Computed values

ordered ZnGe₀.₅Si₀.₅N₂ [Pc] was studied in PBEsol, where its lattice parameter a equals 5.109 Å, its cell length b equals 6.330 Å, its lattice parameter c equals 5.338 Å and its conventional unit cell angle β equals 90.02 deg.
Within PBE, LaY₃P₄ [I4/mmm] is found to have a lattice parameter a of 5.777 Å, a lattice parameter c of 11.52 Å, a crystallographic density D_x of 4.573 g/cm³, a mean NN distance of 2.858 Å and a minimum atomic pair distance r_min of 2.819 Å.
A C atom occupying a N lattice site (site 1 of 3) in Al₂NP [P3m1] (1 of 9 replaced) was studied in LDA, where its lattice parameter a equals 3.419 Å, its lattice parameter c equals 17.46 Å, its average of the 4 shortest interatomic distances from the doping site equals 1.994 Å and its ΔV_atom/V_atom equals 0.233 %.
A C atom occupying a B lattice site in Fe₂AlB₂ [Cmmm] (25% C doping) was studied in PBEsol, where its lattice parameter a equals 2.836 Å, its cell length b equals 11.02 Å, its lattice parameter c equals 2.817 Å, its average of the 2 shortest interatomic distances from the doping site equals 1.652 Å and its ΔV_atom/V_atom equals -1.068 %.
Within PBEsol, a Li atom occupying a Hg lattice site in ordered Cd₀.₂₅Hg₀.₂₅Zn₀.₅Se₀.₅S₀.₅ [Pm] (1 of 4 replaced) is found to have a lattice parameter a of 6.917 Å, a cell length b of 3.983 Å, a lattice parameter c of 7.080 Å, an average of the 4 shortest interatomic distances from the doping site of 2.417 Å and a ΔV_atom/V_atom of -2.216 %.
Within PBEsol, ordered Sn₀.₂Si₀.₈ [R3m] is found to have a lattice parameter a of 3.996 Å and a lattice parameter c of 49.09 Å.
In the lab, NbP (I41md) shows a = 3.334, c = 11.378 Å (β, NbAs type) and a density of 6.54 g/cm³ (β, X-ray). NbP [I4₁md] was studied in r²SCAN, where its lattice parameter a equals 3.336 Å, its lattice parameter c equals 11.45 Å, its crystallographic density D_x equals 6.457 g/cm³, its mean NN distance equals 2.537 Å and its minimum atomic pair distance r_min equals 2.537 Å.
Within PBE, a Si atom occupying an As lattice site in CaNi₂As₂ [I4/mmm] (1 of 10 replaced) is found to have a lattice parameter a of 4.093 Å, a lattice parameter c of 9.948 Å, an average of the 5 shortest interatomic distances from the doping site of 2.315 Å and a ΔV_atom/V_atom of -0.914 %.
A N atom occupying a S lattice site (next to 2 Hf and 1 Ti) in ordered Hf₀.₅Ti₀.₅SSe [Pm] (1 of 8 replaced) was studied in PBE+D3(BJ), where its lattice parameter a equals 5.798 Å, its cell length b equals 3.526 Å, its lattice parameter c equals 6.130 Å, its average of the 3 shortest interatomic distances from the doping site equals 1.993 Å and its ΔV_atom/V_atom equals -1.786 %.
Within LDA, Si substituting for In (site 2 of 2) in InGaB2P2Sb2 [P3m1] (16.7% Si) is found to have a lattice parameter a of 3.761 Å, a lattice parameter c of 25.59 Å, an average of the 3 shortest interatomic distances from the doping site of 2.232 Å and a ΔV_atom/V_atom of -0.962 %.
Within PBEsol, a Sn atom occupying a Sb lattice site (3-fold site) in a sheet of Sb₂S₃ (1 of 12 replaced) is found to have a lattice parameter a of 3.767 Å, a cell length b of 13.88 Å, a thickness t measured between outermost atomic centres of 6.579 Å, an average of the 3 shortest interatomic distances from the doping site of 2.538 Å and a relative variation of the area per atom of -0.247 %.
SnGeSe4 [I-4] (under +0.8% of biaxial strain in the (001) plane) was studied in PBEsol, where its lattice parameter a equals 5.872 Å and its lattice parameter c equals 9.995 Å.
ordered Mg₀.₅Zn₀.₅F₂ [Cmmm] was studied in PBE, where its lattice parameter a equals 6.702 Å, its cell length b equals 6.725 Å and its lattice parameter c equals 3.134 Å.
Within PBE, ordered In₀.₅Ga₀.₅AlO₃ [Cm] is found to have a lattice parameter a of 12.51 Å, a cell length b of 3.102 Å, a lattice parameter c of 5.902 Å and a conventional unit cell angle β of 102.8 deg.
Cd substituting for In (site 1 of 3) in In3Ga2AlN6 [Cm] (1 in 9) was studied in r²SCAN, where its lattice parameter a equals 12.29 Å, its cell length b equals 3.327 Å, its lattice parameter c equals 8.052 Å, its average of the 4 shortest interatomic distances from the doping site equals 2.185 Å and its ΔV_atom/V_atom equals 0.181 %.
An Al atom occupying a Sn lattice site in ordered Sn₀.₅Si₀.₅O₂ [Cmmm] (1 of 8 replaced) was studied in PBEsol, where its lattice parameter a equals 6.237 Å, its cell length b equals 6.416 Å, its lattice parameter c equals 2.926 Å, its average of the 6 shortest interatomic distances from the doping site equals 1.929 Å and its ΔV_atom/V_atom equals -1.681 %.
Within PBEsol, a Sn atom occupying an In lattice site in Zr₂InC MAX phase (1 of 8 replaced) is found to have a lattice parameter a of 3.333 Å, a lattice parameter c of 14.88 Å, an average of the 12 shortest interatomic distances from the doping site of 3.237 Å and a ΔV_atom/V_atom of -0.154 %.
A Si atom occupying a Ge lattice site in phenacite-type Ge₃N₄ (1 of 12 replaced) was studied in PBE, where its lattice parameter a equals 8.082 Å, its lattice parameter c equals 3.097 Å, its average of the 4 shortest interatomic distances from the doping site equals 1.761 Å and its ΔV_atom/V_atom equals -1.495 %.
Within PBE, Mg substituting for Cu in CuGaS2 [Cm] (under -1% of biaxial strain in the (10-10) plane, 25% Mg) is found to have a lattice parameter a of 6.917 Å, a cell length b of 3.762 Å, a lattice parameter c of 6.166 Å, an average of the 4 shortest interatomic distances from the doping site of 2.441 Å and a ΔV_atom/V_atom of 4.151 %.
An Al atom occupying a Ge lattice site in ordered Sn₁.₅GeSi₀.₅N₄ [Imm2] (1 of 4 replaced) was studied in r²SCAN, where its lattice parameter a equals 6.043 Å, its cell length b equals 6.104 Å, its lattice parameter c equals 8.548 Å, its average of the 6 shortest interatomic distances from the doping site equals 2.061 Å and its ΔV_atom/V_atom equals -0.372 %.
As measured, KH (Fm-3m) has a = 5.708 Å (fcc) and a density of 1.43 g/cm³ (298 K). rock-salt KH was studied in PBEsol, where its lattice parameter a equals 5.573 Å, its crystallographic density D_x equals 1.540 g/cm³, its mean NN distance equals 2.786 Å and its minimum atomic pair distance r_min equals 2.786 Å.
SnGeSi [Cm] was studied in r²SCAN, where its lattice parameter a equals 13.78 Å, its cell length b equals 4.160 Å, its lattice parameter c equals 11.82 Å, its crystallographic density D_x equals 4.761 g/cm³, its mean NN distance equals 2.468 Å and its conventional unit cell angle β equals 115.4 deg.
A Br atom occupying a S lattice site in MgCd₂SSe₂ [Imm2] (1 in every 5, with -1.2% equibiaxial strain parallel to (001) in the ordered crystal's frame) was studied in PBE, where its lattice parameter a equals 4.209 Å, its cell length b equals 12.64 Å, its lattice parameter c equals 6.286 Å, its average of the 4 shortest interatomic distances from the doping site equals 2.877 Å and its ΔV_atom/V_atom equals 2.570 %.
Experimentally, GaSe (P63/mmc) has a = 3.755, c = 15.94 Å (hexagonal) and a density of 5.03 g/cm³ (hexagonal). Within PBE+D3(BJ), 2H beta-GaSe is found to have a lattice parameter a of 3.770 Å, a lattice parameter c of 15.96 Å, a crystallographic density D_x of 5.028 g/cm³, a mean NN distance of 2.459 Å and a mean interlayer spacing ⟨d⟩ of 7.979 Å.
HfZr₄C₂N₃ [Cm] was studied in PBE, where its lattice parameter a equals 10.87 Å, its cell length b equals 3.276 Å and its lattice parameter c equals 8.028 Å.
SrMg₂Bi₂ [P3̄m1] was studied in PBEsol, where its lattice parameter a equals 4.793 Å, its lattice parameter c equals 7.879 Å, its crystallographic density D_x equals 5.872 g/cm³, its mean NN distance equals 3.026 Å and its minimum atomic pair distance r_min equals 2.934 Å.
Cu substituting for Ni (next to 6 Al and 7 Ni) in Ni5Al3 [Cmmm] (under -2% of biaxial strain in the (001) plane ({110} on the underlying tetragonal axes), 5% Cu) was studied in PBEsol, where its lattice parameter a equals 6.449 Å, its cell length b equals 7.241 Å, its lattice parameter c equals 3.808 Å, its average of the 13 shortest interatomic distances from the doping site equals 2.562 Å and its ΔV_atom/V_atom equals 0.358 %.
Within r²SCAN, an Ag atom occupying a Cd lattice site (site 2 of 3) in Mg₂ZnCd₃O₆ [Cm] (1 of 6 replaced) is found to have a lattice parameter a of 17.69 Å, a cell length b of 3.373 Å, a lattice parameter c of 5.772 Å, an average of the 4 shortest interatomic distances from the doping site of 2.185 Å and a ΔV_atom/V_atom of -1.198 %.
RbTlSnF₆ [P3m1] was studied in PBE, where its lattice parameter a equals 6.193 Å, its lattice parameter c equals 4.987 Å, its crystallographic density D_x equals 5.239 g/cm³, its mean NN distance equals 2.237 Å and its minimum atomic pair distance r_min equals 2.005 Å.
Ag₂Al₅ [R3̄m] was studied in PBEsol, where its lattice parameter a equals 2.872 Å, its lattice parameter c equals 47.77 Å, its crystallographic density D_x equals 5.118 g/cm³, its mean NN distance equals 2.779 Å and its minimum atomic pair distance r_min equals 2.742 Å.
Within PBE+D3(BJ), an I atom occupying a S lattice site (next to 3 Zr) in ZrMoS₄ [P6̄m2] (-1.6% (0001) epitaxial strain, dopant fraction 1/16) is found to have a lattice parameter a of 3.284 Å, a lattice parameter c of 12.52 Å, an average of the 3 shortest interatomic distances from the doping site of 2.916 Å and a ΔV_atom/V_atom of 3.567 %.
When Cs2PtCl6 (Fm-3m) is measured, a = 10.19 Å (cubic, powder X-ray diffraction) and the density is 4.197 g/cm³. vacancy-ordered double perovskite Cs₂PtCl₆ was studied in r²SCAN, where its lattice parameter a equals 10.34 Å, its crystallographic density D_x equals 4.048 g/cm³, its mean NN distance equals 2.634 Å and its mean bond length at the Cs site for 12-fold coordination equals 3.664 Å.